Computed values

Task: estimate the PBEsol+DMFT result for B1 NbC.
Answer: maximum long-time d-shell magnetic moment in the paramagnetic phase 0.047 μB, largest unscreened (instantaneous) d-shell local moment 1.654 μB and mass enhancement m*/m 1.056

Q: What does PBEsol+DMFT give for SrPdNiGa5 [Imm2]?
A: The maximum long-time d-shell magnetic moment in the paramagnetic phase is 0.021 μB, the largest unscreened (instantaneous) d-shell local moment is 0.963 μB and the mass enhancement m*/m is 1.048.

Q: What does PBEsol+DMFT give for V3S2Se4 [No. 156]?
A: The maximum long-time d-shell magnetic moment in the paramagnetic phase is 0.555 μB, the largest unscreened (instantaneous) d-shell local moment is 1.860 μB and the mass enhancement m*/m is 1.576.

Task: estimate the PBEsol+DMFT result for MoVS3Se [No. 156].
Answer: maximum long-time d-shell magnetic moment in the paramagnetic phase 0.555 μB, largest unscreened (instantaneous) d-shell local moment 1.834 μB and mass enhancement m*/m 1.546

Q: What does PBEsol+DMFT give for SmMn2Ge2 [I4/mmm]?
A: The maximum long-time d-shell magnetic moment in the paramagnetic phase is 2.283 μB and the largest unscreened (instantaneous) d-shell local moment is 2.842 μB.

Task: estimate the PBEsol+DMFT result for AlFe2Ti [No. 123].
Answer: maximum long-time d-shell magnetic moment in the paramagnetic phase 0.351 μB, largest unscreened (instantaneous) d-shell local moment 1.692 μB and mass enhancement m*/m 1.450

Task: estimate the PBEsol+DMFT result for Ni7Fe [No. 187].
Answer: maximum long-time d-shell magnetic moment in the paramagnetic phase 2.577 μB and largest unscreened (instantaneous) d-shell local moment 2.796 μB

Q: What does PBEsol+DMFT give for Ru3CoAgAl4 [Fmm2] (+2.4% biaxial strain in the (001) plane)?
A: The maximum long-time d-shell magnetic moment in the paramagnetic phase is 1.471 μB, the largest unscreened (instantaneous) d-shell local moment is 1.809 μB and the mass enhancement m*/m is 2.305.